crystal	space group	case	method	remark	result	experiment
β-silicon nitride	P63/m, #176	Ag-on-Si substitution, lowest-energy configuration for each charge state	r²SCAN	not checked against measurements	relaxation volume in charge state -1 with the Fermi level at the valence band maximum 13.1 Å³; ΔV_rel (q = -1, E_F = E_C) 10.8 Å³	-
B27-titanium monoboride	-	-	optB88-vdW//rev-vdW-DF2	not checked against measurements	E_form -0.83 eV atom⁻¹	formation enthalpy = -160.2 kJ/mol (orthorhombic, 298 K)
Nb,N-codoped polar orthorhombic HfO2 (Pca2₁) with Nb on 3.12% of cation sites and N on 1.56% of anion sites	-	zero stress, single Hf31NbO63N SQS, lowest-energy unconstrained switching path found, 32 f.u. reversed	PBEsol	not checked against measurements	ΔE_sw (switching barrier) 58.6 meV per formula unit	-
bare Ru(0001) slab	-	HfI4 adsorbed on a full inhibitor layer of butanal (bound by butanal → C4H7O* + ½ H2; 3.8 per nm²), less one molecule per cell,, lateral cell area 1.57 nm², under 10 Pa of gas	transition-state theory on r2SCAN+rVV10	not checked against measurements; with estimated vibrations	log10 of the equilibrium site occupancy (fraction of sites) by the intact molecule at 250 °C, neglecting reactions 0.0	-
P in place of Al at the NiAl(110) / 3C-SiC(111) (Si-terminated) coincidence interface	-	one impurity atom per 1.16 nm², near-coincidence match of 10:14 surface cells, in-plane rotation 10.9°, misfit accommodated by straining SiC 1.4% and -0.6%	r²SCAN	not checked against measurements; an idealized interface, with no sites tried inside the SiC; includes a transfer of charge that parted faces wouldn't have	energy of segregation to the SiC free surface created by fracture, from a substitutional site in bulk NiAl (negative if exothermic) -0.63 eV	-
gaseous TiCl2(OH)⁻	-	triplet, anion of: dichloro(hydroxo)titanium	ωB97X-D3(BJ)	a structure keeps a stray imaginary mode	zero-point vibrational energy 0.354 eV; largest harmonic wavenumber 4037 cm^-1	-
Ir(C2H5)F5* dissociation to Ir(C2H4)F5* + H* at the (111) surface of iridium	-	-	harmonic transition-state theory on optB88-vdW//rev-vdW-DF2	the same calculation in rev-vdW-DF2 missed its lab check on barriers; further bonds break past the saddle	log10 of the rate constant of the forward reaction in s⁻¹ at 200 °C 2.9; log10 of the rate constant of the forward reaction in s⁻¹ at 300 °C 4.5; log10 of the rate constant of the forward reaction in s⁻¹ at 400 °C 5.7; 300 °C reverse rate constant per site at unit coverages, log10(k/s⁻¹) 1.6	-
the reaction CH3CHCH* → CH3CCH* + H* on Mo(111)	-	-	rev-vdW-DF2	not checked against measurements	energy change of the surface reaction, each species adsorbed on its own -0.67 eV	-
gaseous HfFCl3	-	name: trichlorofluorohafnium	ωB97M-V without VV10//ωB97X-D3(BJ)	-	molecular dipole moment 0.13 D	-
originally adsorbate-free amorphous HfO2 following oxygen-to-bromine exchange (5.0 O removed per nm², 2 Br added per O removed)	-	removal of one surface atom as HfBr4(g), 1.20 nm^2 surface supercell	rev-vdW-DF2//r2SCAN+rVV10	not checked against measurements; a rebuilt layer, which a real surface needn't reach; an upper bound; one patch of a glass that a learned potential made	minimum removal energy over the sites sampled, any ligands coming from the surface 0.69 eV	-
gaseous tris(dimethylamido)aluminium dimer ([Al(NMe2)3]2)	-	N atom (bonded to 2 C and 2 Al; one of 2 alike), free molecule	RPBE ΔSCF on r2SCAN+rVV10 geometries	its lab check passed, but lacked some of these elements	nitrogen 1s ionisation energy referred to the vacuum level and calibrated against one measured line 404.18 eV; ΔE_B(N 1s) relative to N bound to 3 H in NH3(g) -1.34 eV	-
gaseous MoCl5(NHtBu)	-	name: (tert-butylamido)pentachloromolybdenum	binary-encounter-Bethe (BEB) theory on Hartree-Fock orbitals with an ωB97M-V threshold	not checked against measurements; Hartree-Fock's electronic state may differ from DFT's	peak total electron-impact ionisation cross-section 30.7 Å²; electron impact energy at maximum σ_ion 75 eV	-